First-principles data

methylated a-SiO2 (SiOCH model) with 2.8 Si-CH3 and 1.4 OH per nm², trimethylaluminium adsorbed, 1.45 nm² cell | ωB97M-V//r2SCAN+rVV10 (remark: not checked against measurements; one patch of a glass that a learned potential made; the slab may have a lower form) | E_ads of the molecule (negative = bound): -1.01 eV
3-atom manganese nucleus on clean TiN(111) (Ti-terminated), lowest form found, unreacted with the surface | RPBE (remark: the same calculation in r2SCAN+rVV10 missed its lab check; the program warned about an electronic state; the slab's magnetism may be an artefact) | average adatom–adatom binding energy per atom of the cluster, isolated-adatom reference (positive = attractive): 0.24 eV | reaction energy for cluster(N) → cluster(N−1) + isolated adatom, all adsorbed: 0.70 eV | binding energy per atom relative to free atoms (positive = bound): 2.96 eV
monoclinic hafnium oxide, interstitial Hf, net spin 1 μB at charge +1 and 0 μB at charge 0, in a metastable form at charge +1 | HSE06 (remark: the host also self-traps holes; such values missed their lab check) | emission FWHM at 0 K for hole capture in charge state 0: 0.43 eV
InGaZnO4 with an amorphous structure, metal atom (of those within 4 Å) whose 1s level changes most at interstitial H (charge +1) | r2SCAN ΔSCF (remark: not checked against measurements; a learned potential made the glass; without the cell's charged background, about 0.2 eV higher per unit of positive charge; some sites include a lasting rearrangement of the glass) | In 3d binding energy minus its mean value in the defect-free film (minimum over 11 In sites): -0.20 eV | In 3d core-level shift (CLS) from the mean In 3d BE of the defect-free film, maximum across the 11 sites that are In: 0.62 eV | average In 3d chemical shift for indium bonded to 5 O (7 sites, relative to the mean indium binding energy in the defect-free film): 0.29 eV | average In 3d chemical shift for indium bonded to 6 O (4 sites, relative to the mean indium binding energy in the defect-free film): 0.03 eV
[Zn(C6H5O3)(H2O)4]+ in aqueous media, octahedral, singlet, ligand bound by 1 carbonyl O and 1 phenolic O; ligand, in any protonation state: maltolate | ωB97M-V/SMD//B3LYP-D4 with no outer waters | E_HOMO: -8.165 eV | lowest unoccupied MO energy (orbital may be spatially diffuse): 0.401 eV | continuum-model energy of solvation: -311.5 kJ mol⁻¹ | μ about the COM: 9.86 D
conversion of adsorbed CH2C(C)CH2 and adsorbed oxygen into adsorbed CH2C(C)CH and adsorbed OH on Ru(10-15) | harmonic transition-state theory on r2SCAN+rVV10//rev-vdW-DF2 (remark: the same calculation in rev-vdW-DF2 missed its lab check on barriers) | log10 of the forward rate coefficient in s⁻¹ per surface site at 200 °C, for unit coverages of the reactants: -7.6 | log10 of the forward rate coefficient in s⁻¹ per surface site at 300 °C, for unit coverages of the reactants: -4.0 | log10 of the forward rate coefficient in s⁻¹ per surface site at 400 °C, for unit coverages of the reactants: -1.5 | log10(k_rev/s⁻¹) at 300 °C, per site at unit coverages: 4.0
reaction Al(N(CH3)2)(CH3)* → Al(CH3)* + N(CH3)2* on Mo(111) | harmonic transition-state theory on RPBE//rev-vdW-DF2 | log10 of the rate constant of the forward reaction in s⁻¹ at 200 °C: 10.1 | log10 of the rate constant of the forward reaction in s⁻¹ at 300 °C: 10.7 | log10 of the rate constant of the forward reaction in s⁻¹ at 400 °C: 11.1 | log10(k_rev/s⁻¹) at 300 °C, per site at unit coverages: 11.4
SiCl(ads) on Ni(111), 0.85 nm² cell | r2SCAN+rVV10//rev-vdW-DF2 (remark: not checked against measurements) | average formation energy per adsorbate at a coverage of 9.4 nm⁻², relative to gas-phase SiH4, HCl and H2: -2.09 eV | average formation energy per adsorbate at a coverage of 10.6 nm⁻², relative to gas-phase SiH4, HCl and H2: -1.90 eV